{"compound": "m-HfO2", "system": "aluminum substituting for hafnium adjacent to strontium substituting for hafnium, charge state -3", "method": "DFT (r2SCAN)", "remark": "such values missed their lab check", "initial-state O 1s BE shift vs. pristine bulk (one atom at 3.3 Å from the defect center, lower-valued of 2 distinct environments there) [eV]": -1.22, "initial-state O 1s core-level binding energy shift relative to the pristine crystal for an atom 3.3 Å from the defect center (higher value of 2 inequivalent site types at that distance) [eV]": -1.11, "initial-state O 1s BE shift vs. pristine bulk (one atom at 3.4 Å from the defect center, lower-valued of 2 distinct environments there) [eV]": -1.51, "initial-state O 1s core-level binding energy shift relative to the pristine crystal for an atom 3.4 Å from the defect center (higher value of 2 inequivalent site types at that distance) [eV]": -0.75, "initial-state chemical shift of the oxygen 1s binding energy for one atom 3.8 Å from the centre of the defect, referenced to the perfect lattice [eV]": -0.51, "initial-state chemical shift of the oxygen 1s binding energy for one atom 4.0 Å from the centre of the defect, referenced to the perfect lattice [eV]": -0.92}
{"compound": "monoclinic ZrO2", "space_group": "P21/c", "system": "Hf on Zr's site next to La on Zr's site, charge -1", "method": "DFT (r2SCAN)", "remark": "such values missed their lab check", "initial-state chemical shift of the oxygen 1s binding energy for one atom 3.1 Å from the centre of the defect, referenced to the perfect lattice [eV]": -0.39, "initial-state chemical shift of the oxygen 1s binding energy for one atom 3.5 Å from the centre of the defect, referenced to the perfect lattice [eV]": -0.51, "initial-state chemical shift of the oxygen 1s binding energy for one atom 3.9 Å from the centre of the defect, referenced to the perfect lattice [eV]": -0.18, "initial-state chemical shift of the oxygen 1s binding energy for one atom 4.0 Å from the centre of the defect, referenced to the perfect lattice [eV]": -0.13, "initial-state O 1s core-level binding-energy shift relative to the perfect crystal, averaged over 2 atoms 4.1 Å from the defect center [eV]": -0.41, "initial-state chemical shift of the oxygen 1s binding energy for one atom 4.8 Å from the centre of the defect, referenced to the perfect lattice [eV]": -0.38}
{"compound": "cubic In2O3", "system": "hafnium substituting for indium adjacent to nitrogen substituting for oxygen, 0 charge state, on the indium site with 6 oxygen neighbors between 2.13 and 2.23 Å", "method": "DFT (r2SCAN)", "remark": "such values missed their lab check", "initial-state chemical shift of the oxygen 1s binding energy for one atom 3.4 Å from the centre of the defect, referenced to the perfect lattice [eV]": -0.13, "initial-state O 1s BE shift vs. pristine bulk (one atom at 3.6 Å from the defect center, lower-valued of 2 distinct environments there) [eV]": -0.25, "initial-state O 1s core-level binding energy shift relative to the pristine crystal for an atom 3.6 Å from the defect center (higher value of 2 inequivalent site types at that distance) [eV]": -0.02, "initial-state chemical shift of the oxygen 1s binding energy for one atom 4.4 Å from the centre of the defect, referenced to the perfect lattice [eV]": -0.12}
{"compound": "cubic Y2O3", "system": "fluorine substituting for oxygen adjacent to silicon substituting for yttrium, +2 charge state, on the yttrium site with 6 oxygen neighbors between 2.25 and 2.33 Å", "method": "DFT (r2SCAN)", "remark": "such values missed their lab check", "initial-state chemical shift of the oxygen 1s binding energy for one atom 1.8 Å from the centre of the defect, referenced to the perfect lattice [eV]": 1.12, "initial-state O 1s BE shift vs. pristine bulk (one atom at 1.9 Å from the defect center, lower-valued of 2 distinct environments there) [eV]": 1.12, "initial-state O 1s core-level binding energy shift relative to the pristine crystal for an atom 1.9 Å from the defect center (higher value of 2 inequivalent site types at that distance) [eV]": 1.32, "initial-state chemical shift of the oxygen 1s binding energy for one atom 3.2 Å from the centre of the defect, referenced to the perfect lattice [eV]": 1.28, "initial-state chemical shift of the oxygen 1s binding energy for one atom 3.4 Å from the centre of the defect, referenced to the perfect lattice [eV]": 0.53, "initial-state O 1s BE shift vs. pristine bulk (one atom at 3.6 Å from the defect center, lower-valued of 2 distinct environments there) [eV]": -0.12}
{"compound": "α-Al2O3", "system": "carbon substituting for oxygen, charge state +4", "method": "DFT (r2SCAN)", "remark": "such values missed their lab check; metastable, as the same atoms form a lower defect", "initial-state chemical shift of the oxygen 1s binding energy for one atom 2.9 Å from the centre of the defect, referenced to the perfect lattice [eV]": 1.94, "initial-state chemical shift of the oxygen 1s binding energy for one atom 3.0 Å from the centre of the defect, referenced to the perfect lattice [eV]": 1.61, "initial-state chemical shift of the oxygen 1s binding energy for one atom 3.1 Å from the centre of the defect, referenced to the perfect lattice [eV]": 1.73, "initial-state chemical shift of the oxygen 1s binding energy for one atom 3.3 Å from the centre of the defect, referenced to the perfect lattice [eV]": 1.49, "initial-state chemical shift of the oxygen 1s binding energy for one atom 3.5 Å from the centre of the defect, referenced to the perfect lattice [eV]": 1.91}
{"compound": "HfZrO4", "space_group": "Pc", "system": "tantalum substituting for hafnium adjacent to a zirconium monovacancy, polar orthorhombic, layer-by-layer Hf/Zr ordering on (001), defect charge -3", "method": "DFT (r2SCAN)", "remark": "such values missed their lab check", "initial-state chemical shift of the oxygen 1s binding energy for one atom 3.0 Å from the centre of the defect, referenced to the perfect lattice [eV]": -0.98, "initial-state chemical shift of the oxygen 1s binding energy for one atom 3.1 Å from the centre of the defect, referenced to the perfect lattice [eV]": -0.94, "initial-state chemical shift of the oxygen 1s binding energy for one atom 3.2 Å from the centre of the defect, referenced to the perfect lattice [eV]": -0.10, "initial-state chemical shift of the oxygen 1s binding energy for one atom 3.6 Å from the centre of the defect, referenced to the perfect lattice [eV]": -0.10, "initial-state O 1s BE shift vs. pristine bulk (one atom at 4.0 Å from the defect center, lower-valued of 2 distinct environments there) [eV]": -0.93, "initial-state O 1s core-level binding energy shift relative to the pristine crystal for an atom 4.0 Å from the defect center (higher value of 2 inequivalent site types at that distance) [eV]": -0.24}